Calculated properties

| crystal | space group | system | theory | remark | result |
|---|---|---|---|---|---|
| Li2CuFeO4 | I-4m2, No. 119 | - | r2SCAN+U | - | K0 141 GPa |
| Si3BC3S | P-3m1 | - | the RPA on formation and cohesion (on r2SCAN's orbitals) | - | formation energy from exact exchange plus RPA correlation (EXX+RPA) -0.37 eV/atom; cohesive energy in the random-phase approximation 5.75 eV/atom |
| LaGa3O3 | R3m, No. 160 | - | r²SCAN | - | net magnetic moment μ 0.00 μ_B/atom |
| rubidium ferrite | Cc, No. 9 | - | the RPA on the spins' coupling (on r2SCAN+U's orbitals) | - | RPA ferromagnetic stabilization energy -328 meV per magnetic atom |
| ZnPdGa2Te5 | P3m1, No. 156 | - | r2SCAN+rVV10 | - | crystallographic density Dx 6.26 g/cm3; formation energy ΔEcp relative to the most competing phases 44 meV/atom; cohesive energy (E_coh) 3.14 eV/atom; density of states at the Fermi level 0.18 per eV per atom |
| Mn4CoIr | P4/mmm, No. 123 | - | r²SCAN | - | net magnetic moment μ 0.05 μ_B/atom |
| LaPtPO | P4/nmm, No. 129 | - | r2SCAN+rVV10 | - | volume per atom 17.8 Å^3/atom |
| β-oxovanadium(V) phosphate | - | - | TASK | - | calculated Eg,dir^TASK − Eg,fund^TASK 0.07 eV |
| Al2N | Pmn21, No. 31 | - | r²SCAN | - | formation energy -1.04 eV/atom |
| Li6Ni2CuN3 | R-3, No. 148 | u: 7.0, double counting: fixed, bands: r2scan, kelvin: 600 | r2SCAN+DMFT at 600 K with U = 7 eV and a fixed double counting, paramagnetic | - | PM-state E_gap (DMFT) 0.0 eV; maximum single-axis long-lived local moment of the paramagnetic phase from DMFT 0.39 Bohr magnetons; maximum root-mean-square z component of the instantaneous local moment in DMFT 1.07 Bohr magnetons |
| (210) NaBaAlTeO6 surface | F-43m, No. 216 | - | r²SCAN | may be polar | γ_surf 1.14 J/m^2 |
| (20-3) TaSbAs surface | C2/m, No. 12 | - | r²SCAN | - | γ_surf 0.77 J/m^2 |
| Ca2OSe | Pmmm, No. 47 | - | r²SCAN | - | formation energy -2.71 eV/atom |
| AgAlTe2 | Pmc21 | (010) surface | r²SCAN | - | ionization potential (IP) 4.96 eV |
| Ru3Pt3Ga | P3m1, No. 156 | - | r²SCAN | - | net magnetic moment μ 0.00 μ_B/atom |
| Cu4CrSe5 | P-3m1 | - | r2SCAN+rVV10 | the magnetic order is undecided | net magnetic moment μ 0.28 μ_B/atom |
| Ta2N | I41/amd | - | r²SCAN | - | volume per atom 13.2 Å^3/atom |
| Y3Rh2Ge | Immm, No. 71 | - | r²SCAN | - | net magnetic moment μ 0.00 μ_B/atom |
| Ba2MnAuTe2F3 | P-3m1 | - | r2SCAN+rVV10 | - | crystallographic density Dx 6.11 g/cm3; cohesive energy (E_coh) 4.56 eV/atom |
| Ni2Sb2Se5 | I4/mmm, No. 139 | - | r2SCAN+rVV10 | - | formation energy -0.06 eV/atom |
| AlB | P-3m1, No. 164 | - | r²SCAN | - | formation energy -0.01 eV/atom |
| HoRh3B | Pm-3m | - | r²SCAN | - | G-modulus 95.7 GPa; Young's modulus 247 GPa |
| Cu2Mn3GaO8 | P43212, No. 96 | - | r2SCAN+rVV10 | - | K0 180 GPa |
| CaZrO | I41md, No. 109 | - | r²SCAN | - | net magnetic moment μ 0.00 μ_B/atom |